indium gallium aluminum phosphide (InGa2Al3P6) (Pm) by r²SCAN (remark: doubtful) => electron effective mass 0.35 m_0